First-principles data

surface decomposition of CH₂NH* to CH₂N* + H* on the Al termination of Ni₂Al₃(10-11)
functional: r²SCAN+rVV10//rev-vdW-DF2
remark: the same calculation in rev-vdW-DF2 missed its lab check; the surface itself rearranges
activation energy (Ea) relative to the adsorbed reactant state: 1.70 eV
saddle-point energy with respect to the gaseous reactant: -1.10 eV

dissociative electron attachment to SnCl₃(hexafluoroacetylacetonate) in the gas phase, giving SnCl₃ + the hexafluoroacetylacetonate anion, hfac: hexafluoroacetylacetonato
functional: B2GP-PLYP-D3(BJ)//ωB97X-D3(BJ)
remark: not checked against measurements
thermochemical onset at 0 K: -0.96 eV

Cu_Al at the NiAl(110)//Ru(0001) CSL interface, area per solute 0.93 nm², surface cell ratio 8:15, relative rotation 30°, residual Ru strain -0.2% / -2.2%
functional: GGA-PBEsol
remark: not checked against measurements; an idealized interface, with no sites tried inside the Ru
E_seg at the most stable segregation site, relative to a substitutional site in bulk NiAl (negative if bound): -0.12 eV

reaction RhF6* → RhF5* + F* on Si-terminated MnP-type RhSi(011) (axes b < a < c) precovered with 7.6 CH3 per nm², 1.58 nm² surface supercell
functional: RPBE//rev-vdW-DF2
remark: the layer rearranges into a higher form than its reference, and a lower one may exist; the search may have missed a lower arrangement of the layer; any barrier to entering the layer is left out
saddle-point energy with respect to the gaseous reactant: -2.36 eV

GaAl$_3$P$_4$ [P$\bar{4}$3m, No. 215], bismuth on the aluminum site, ordered structure, atoms exchanged with the bulk elements
functional: r²SCAN with HSE06 band edges
remark: not checked against measurements
defect formation energy at mid-gap: 3.27 eV
lowest-formation-energy charge state at midgap: 1 e

amorphous In-Ga-Zn-O (In:Ga:Zn = 2:3:1), O atom (bonded to 1 In, 2 Ga and 1 Zn at 1.85 to 2.22 Å), pristine, quenched model 7
functional: r²SCAN
remark: such values missed their lab check; a learned potential made the glass
electric quadrupole coupling constant C_Q of the O-17 nucleus: 2.45 MHz
EFG asymmetry parameter η: 0.79

a-Y₂O₃, reaction Y-O + NH3 → Y-NH2 + H-O of one molecule with one Y-O bond, one 2.12 Å bond, chosen for its low-lying saddle point, between the attacked Y (bonded to 5 O) and the leaving O (bonded to 4 Y, at 96°, 98° and 160° to the bond)
functional: r²SCAN on r²SCAN+rVV10 geometries
remark: the same calculation in r2SCAN+rVV10 missed its lab check on reaction energies; a learned potential made the glass; other bonds change too; the search is unsure in glasses with a metal; the attacked bond doesn't fully break
E(product) − E(empty glass) − E(free molecule): -0.19 eV

a-Ta₂O₅ functionalized with OH at 4.7 groups/nm², Cl atom (in AlCl2; bonded to Al; accepting an H bond from O) of the adsorbed product of the step O-H* + AlCl3 → O-AlCl2* + HCl, adsorbed at a surface density of 0.79 × 10¹⁴ per cm²
functional: r²SCAN+rVV10
remark: one small patch, and a learned potential made the glass; the surface is metastable, as it has a lower form; the product may have lower forms
length of the Cl–Al bond: 2.18 Å
accepted H-bond length (H···acceptor, O donor): 2.31 Å
Δz above the uppermost heavy atom of the adsorbate-free surface: 0.2 Å

m-HfO₂, Hᵢ–Sc_Hf pair, charge 0, atom: O with 1 H at 0.99 Å, 2 Hf at 2.16 to 2.24 Å and 1 Sc at 2.19 Å, 1.0 Å from the defect
functional: PBEsol ΔSCF on r²SCAN geometries
remark: such values missed their lab check
O 1s binding energy shift with respect to the corresponding site in the pristine bulk: 1.75 eV
O 1s binding energy minus its site-averaged value in the defect-free lattice: 1.51 eV

hydroxylated (101) face of α-cristobalite SiO₂ with 4.9 OH nm⁻² present as single silanols, band of the antisymmetric C-H stretch of CH3 bonded to Si (6 modes per cell) at the reacting site before the step O-SiMe3* + Si2Cl6 → O-Si(SiCl3)Cl2* + SiMe3Cl (earlier: SiMe3(NMe2) binds at O-H and loses NMe2 as HNMe2; SiCl3 = trichlorosilyl), 1.6 nm² supercell
functional: r²SCAN+rVV10
remark: not checked against measurements
integrated IR absorption intensity per cell, polarised along the surface normal: 17 km/mol

α-Al₂O₃ [R-3c], Si_Al–Si_Al pair, charge +1, spin 1/2, about C1 symmetry, nucleus: O with 3 Al at 1.81 to 1.91 Å, 2.29 Å from the atom with the most spin
functional: r²SCAN on HSE06 geometries
remark: this charge is never the stable one
nuclear quadrupole coupling constant of ¹⁷O: 2.22 MHz
N↑ − N↓ in the atom's Voronoi cell: 0.091 electrons

rutile SnO2 [P42/mnm], Sc on Sn's site, charge 0, spin 1/2, about Cs symmetry, nucleus: Sn with 6 O at 2.06 to 2.08 Å, 4.8 Å from the atom with the most spin, mean of 2 alike
functional: r²SCAN on HSE06 geometries
remark: the isotropic part lacks core polarization
Fermi contact term of the ¹¹⁹Sn hyperfine interaction: 26.0 MHz
anisotropic ¹¹⁹Sn hyperfine coupling constant b (A∥ = a + 2b): -0.34 MHz

Ir(111) (clean), band of the rock of CH3 bonded to N (the highest in wavenumber of 3 such; one mode per cell) at the reacting site before the step NMe2* + H* → HNMe2 (earlier: HNMe2 dissociates at a bond to H), 1.0 nm² supercell
functional: GGA-PBEsol
remark: such values missed their lab check in r2SCAN+rVV10
harmonic normal-mode frequency: 1145 cm⁻¹

W(CO)₅ + HBr → WHBr(CO)₅ (gas phase, oxidative addition)
functional: r²SCAN-D4//ωB97X-D3(BJ)
remark: the same calculation in ωB97M-V missed its lab check on activation energies; part of the path wasn't followed, so the barrier may be higher
enthalpy of the singlet transition state for step 1 of 2 relative to the separated reactants at 298 K: -58.0 kJ mol⁻¹

amorphous InZnO_x (In/Zn = 5/1), In atom (with a share of the trapped electrons; neighbours O at 2.06, 2.08, 2.19 and 2.52 Å; nearest metal In at 2.77 Å; 2.0 Å from the defect) at an O vacancy holding one H (charge -1; as H on metal; the missing O was bonded to 4 In; nearest metals In at 1.9 Å, In at 2.0 Å, In at 2.3 Å, In at 2.9 Å and Zn at 3.7 Å)
functional: LAK ΔSCF on r²SCAN geometries
remark: not checked against measurements; a learned potential made the glass; it may ionize in a larger cell; metals trap two of the electrons, and in HSE06 such forms are almost never as stable as charge +1; without the cell's charged background, about 0.2 eV higher per unit of positive charge
In 3d core-level binding energy shift relative to the In average in the defect-free film: -0.77 eV

wurtzite AlN [P63mc], Tc on Al's site, net spin 4 μB at charge 0 and 5 μB at charge -1, in a metastable form at charge 0
functional: r²SCAN
mass-weighted lattice relaxation ΔQ between the 0 and -1 charge states: 2.06 amu^½ Å
maximum displacement of any atom between the q = 0 and q = -1 geometries: 0.26 Å